First-principles data

r²SCAN run on BaCu₂S₂ [I4₁/amd, #141] finished: mass density = 4.364 g cm⁻³, average nearest-neighbour interatomic distance = 2.344 angstrom, lattice parameter a = 6.396 angstrom, lattice constant c = 12.22 angstrom, ⟨dNN⟩ (S site, 2-fold coordination) = 2.140 angstrom
r²SCAN run on Co₄Ti₃Al [Im3̄m, #229] finished: mass density = 6.574 g cm⁻³, average nearest-neighbour interatomic distance = 2.554 angstrom, lattice parameter a = 5.899 angstrom, ⟨dNN⟩ (Al site, 8-fold coordination) = 2.554 angstrom
r²SCAN run on ordered Ba₁.₅Sr₀.₅Au₂Sn [C2, #5] finished: mass density = 8.504 g cm⁻³, average nearest-neighbour interatomic distance = 3.073 angstrom, lattice parameter a = 8.092 angstrom, unit-cell parameter b = 9.495 angstrom, lattice constant c = 8.110 angstrom, conventional-cell β = 107.1 °
r2SCAN+D3(BJ) run on AgGaP₂Se₂S₄ [P1, #1] finished: mass density = 4.052 g cm⁻³, average nearest-neighbour interatomic distance = 2.184 angstrom, lattice parameter a = 6.144 angstrom, unit-cell parameter b = 6.146 angstrom, lattice constant c = 6.879 angstrom, mean S NN distance = 2.031 angstrom
r²SCAN run on Hf₂ZrNbN₄ [P6̄m2, #187] finished: mass density = 10.81 g cm⁻³, average nearest-neighbour interatomic distance = 2.238 angstrom, lattice parameter a = 3.106 angstrom, lattice constant c = 10.98 angstrom, ⟨dNN⟩ (Nb site, 6-fold coordination) = 2.231 angstrom
r2SCAN+D3(BJ) run on Hf₂TiS₄Se₂ [P3m1, #156] finished: mass density = 5.724 g cm⁻³, average nearest-neighbour interatomic distance = 2.529 angstrom, lattice parameter a = 3.606 angstrom, lattice constant c = 17.80 angstrom, ⟨dNN⟩ (Ti site, 6-fold coordination) = 2.513 angstrom
r²SCAN run on Mg₂SiSe₄ [I4̄2m, #121] finished: mass density = 3.441 g cm⁻³, average nearest-neighbour interatomic distance = 2.364 angstrom, lattice parameter a = 6.161 angstrom, lattice constant c = 9.982 angstrom, ⟨dNN⟩ (Si site, 4-fold coordination) = 2.277 angstrom
r²SCAN run on Pd₄Au₃Al [I4/mmm, #139] finished: mass density = 13.81 g cm⁻³, average nearest-neighbour interatomic distance = 2.731 angstrom, lattice parameter a = 4.129 angstrom, lattice constant c = 14.71 angstrom, ⟨dNN⟩ (Au site, 14-fold coordination) = 2.953 angstrom
r²SCAN run on ordered Hf₀.₅Ti₀.₅GeO₄ [Cmm2, #35] finished: mass density = 6.654 g cm⁻³, average nearest-neighbour interatomic distance = 1.914 angstrom, lattice parameter a = 6.393 angstrom, unit-cell parameter b = 6.484 angstrom, lattice constant c = 6.015 angstrom, ⟨dNN⟩ (Ti site, 6-fold coordination) = 1.969 angstrom
r2SCAN+D3(BJ) run on ZrHf₂S₃Se₃ [P3m1, #156] finished: mass density = 6.035 g cm⁻³, average nearest-neighbour interatomic distance = 2.590 angstrom, lattice parameter a = 3.702 angstrom, lattice constant c = 18.11 angstrom, ⟨dNN⟩ (Hf site, 6-fold coordination) = 2.607 angstrom
r²SCAN run on Zn2Si [Immm] finished: mass density = 5.877 g cm⁻³
r²SCAN run on Cs2SeF2Br2Cl2 [Fmmm] finished: mass density = 3.675 g cm⁻³, average nearest-neighbour interatomic distance = 2.560 angstrom, lattice parameter a = 9.915 angstrom, unit-cell parameter b = 10.44 angstrom, lattice constant c = 10.71 angstrom, mean Cl NN distance = 2.441 angstrom
r²SCAN run on BaWF₆ [Fm3̄m, #225], uniaxial [001] strain of -2% finished: mass density = 3.891 g cm⁻³, average nearest-neighbour interatomic distance = 2.027 angstrom, shortest bond length from Ba to its first coordination sphere = 2.510 angstrom, first-shell Ba bond distance (max.) = 2.599 angstrom, strain averaged over the two transverse directions = 0.164 %
r²SCAN run on LaZrN₂ [R3̄m, #166] finished: mass density = 7.331 g cm⁻³, average nearest-neighbour interatomic distance = 2.377 angstrom, lattice parameter a = 3.384 angstrom, lattice constant c = 17.69 angstrom, ⟨dNN⟩ (La site, 6-fold coordination) = 2.616 angstrom
r²SCAN run on AgCu5 [P-62m] finished: mass density = 9.438 g cm⁻³, average nearest-neighbour interatomic distance = 2.560 angstrom, lattice parameter a = 4.522 angstrom, lattice constant c = 4.228 angstrom, ⟨dNN⟩ (Cu site, 12-fold coordination) = 2.600 angstrom
r²SCAN run on Ga4PSb3 [Cmmm] finished: mass density = 6.387 g cm⁻³, average nearest-neighbour interatomic distance = 2.704 angstrom, lattice parameter a = 8.051 angstrom, unit-cell parameter b = 11.23 angstrom, lattice constant c = 3.883 angstrom, ⟨dNN⟩ (Ga site, 6-fold coordination) = 2.806 angstrom
r²SCAN run on ZrIrSb [F-43m], -1.2% biaxial strain in the (001) plane finished: mass density = 10.75 g cm⁻³, average nearest-neighbour interatomic distance = 2.730 angstrom, shortest bond length from Sb to its first coordination sphere = 2.730 angstrom, first-shell Sb bond distance (max.) = 2.730 angstrom, (001) out-of-plane strain = 1.085 %
r²SCAN run on normal spinel MgAl₂O₄, -2% equibiaxial strain in (110) finished: mass density = 3.684 g cm⁻³, average nearest-neighbour interatomic distance = 1.895 angstrom, shortest bond length from O to its first coordination sphere = 1.889 angstrom, first-shell O bond distance (max.) = 1.927 angstrom, (110) out-of-plane strain = 1.331 %; vs lab value: unstrained MgAl2O4 (spinel, Fd-3m): density 3.55 g/cm³
r²SCAN run on NaMgLaAg [F4̄3m, #216] finished: mass density = 4.531 g cm⁻³, average nearest-neighbour interatomic distance = 3.271 angstrom, lattice parameter a = 7.554 angstrom, ⟨dNN⟩ (Na site, 8-fold coordination) = 3.271 angstrom
r²SCAN run on CsHBrI [Pm, #6] finished: mass density = 3.256 g cm⁻³, average nearest-neighbour interatomic distance = 2.204 angstrom, lattice parameter a = 5.843 angstrom, unit-cell parameter b = 4.988 angstrom, lattice constant c = 6.068 angstrom, conventional-cell β = 100.7 °
r²SCAN run on In₅N₂P₂As [Imm2, #44] finished: mass density = 5.697 g cm⁻³, average nearest-neighbour interatomic distance = 2.385 angstrom, lattice parameter a = 3.997 angstrom, unit-cell parameter b = 3.999 angstrom, lattice constant c = 26.96 angstrom, average distance from the In site to the atoms in its nearest-neighbour shell = 2.389 angstrom
HSE06 run on ThTeF₂ [Pmmn, #59] finished: mass density = 8.530 g cm⁻³, average nearest-neighbour interatomic distance = 2.653 angstrom, lattice parameter a = 4.192 angstrom, unit-cell parameter b = 5.787 angstrom, lattice constant c = 6.383 angstrom, ⟨dNN⟩ (Te site, 16-fold coordination) = 3.439 angstrom
r²SCAN run on LiBeAs [P6₃/mmc, #194] finished: mass density = 3.868 g cm⁻³, average nearest-neighbour interatomic distance = 2.472 angstrom, lattice parameter a = 4.089 angstrom, lattice constant c = 5.388 angstrom, ⟨dNN⟩ (Be site, 12-fold coordination) = 2.714 angstrom; vs lab value: LiBeAs (ZrSiS type, P4/nmm): density 3.41 g/cm³ (single crystal)
r2SCAN+rVV10 run on Pt₃TeO₂Se₃ [Cm, #8] finished: mass density = 9.508 g cm⁻³, average nearest-neighbour interatomic distance = 2.293 angstrom, lattice parameter a = 12.43 angstrom, unit-cell parameter b = 3.576 angstrom, lattice constant c = 7.801 angstrom, conventional-cell β = 98.46 °
r²SCAN run on Ca₂Rh₃Zn [R3̄m, #166] finished: mass density = 7.133 g cm⁻³, average nearest-neighbour interatomic distance = 2.737 angstrom, lattice parameter a = 5.433 angstrom, lattice constant c = 12.41 angstrom, ⟨dNN⟩ (Ca site, 16-fold coordination) = 3.149 angstrom
PBEsol run on InTeS [Cmcm], at 3 GPa finished: mass density = 6.294 g cm⁻³, volume change = -5.866 %
r²SCAN run on ScZr2N3 [P-3m1] finished: mass density = 6.305 g cm⁻³, average nearest-neighbour interatomic distance = 2.276 angstrom, lattice parameter a = 3.222 angstrom, lattice constant c = 7.895 angstrom, ⟨dNN⟩ (Zr site, 6-fold coordination) = 2.283 angstrom
r²SCAN run on NaSr₂NSe [P4/mmm, #123] finished: mass density = 4.014 g cm⁻³, average nearest-neighbour interatomic distance = 2.631 angstrom, lattice parameter a = 5.123 angstrom, lattice constant c = 4.591 angstrom, ⟨dNN⟩ (Na site, 2-fold coordination) = 2.295 angstrom
HSE06 run on CaMg₂NP [P4/mmm, #123] finished: mass density = 2.694 g cm⁻³, average nearest-neighbour interatomic distance = 2.317 angstrom, lattice parameter a = 4.179 angstrom, lattice constant c = 4.718 angstrom, ⟨dNN⟩ (P site, 12-fold coordination) = 3.086 angstrom
r²SCAN run on In₂B₂AsBi₃ [C2, #5] finished: mass density = 7.606 g cm⁻³, average nearest-neighbour interatomic distance = 2.371 angstrom, lattice parameter a = 12.65 angstrom, unit-cell parameter b = 6.109 angstrom, lattice constant c = 6.032 angstrom, conventional-cell β = 116.8 °
r2SCAN+rVV10 run on BiScSeTe₂ [R3̄m, #166] finished: mass density = 6.393 g cm⁻³, average nearest-neighbour interatomic distance = 2.918 angstrom, lattice parameter a = 4.155 angstrom, ⟨dNN⟩ (Sc site, 6-fold coordination) = 2.870 angstrom
HSE06 run on Cd₃SnS₃Te [R3m, #160] finished: mass density = 4.937 g cm⁻³, average nearest-neighbour interatomic distance = 2.625 angstrom, lattice parameter a = 8.968 angstrom, lattice constant c = 9.846 angstrom, ⟨dNN⟩ (Sn site, 4-fold coordination) = 2.822 angstrom